amorphous In-Ga-Zn oxide (In:Ga:Zn = 1:2:1), Ga atom (neighbours O at 1.81, 1.84 and 1.85 Å; H at 1.74 Å; nearest metal In at 3.04 Å; 1.74 Å from the defect) at an O vacancy holding one H (charge +1; as H on metal; the missing O was bonded to 1 In and 2 Ga; nearest metals Ga at 1.9 Å, In at 2.0 Å, Ga at 2.9 Å, In at 3.1 Å and Zn at 3.3 Å)
functional: LAK on r²SCAN geometries
remark: such values missed their lab check; a learned potential made the glass; includes a lasting rearrangement of the glass
gallium-71 quadrupolar coupling C_Q: 28.8 MHz
asymmetry parameter of the nuclear quadrupole interaction: 0.51

Ga<sub>2</sub>O<sub>3</sub> in the amorphous phase, O atom (bonded to 3 Ga; to 4 Ga without the defect; 3.61 Å from the defect) at interstitial H (charge +1; as a hydroxyl; nearest metals Ga at 2.4 Å, Ga at 2.6 Å, Ga at 2.6 Å, Ga at 3.1 Å and Ga at 3.4 Å)
functional: HSE06 on r²SCAN geometries
remark: such values missed their lab check; a learned potential made the glass; includes a lasting rearrangement of the glass
electric quadrupole coupling constant C_Q of the O-17 nucleus: 5.95 MHz